Simulation summary

Compound  Space group  Functional  Enthalpy of mixing ΔH_mix from the Pmn21 end members AgHg2BS4 and AgHg2BSe4 [meV per atom]
AgBHg2S2Se2  Pmn21  BEEF-vdW  -6.855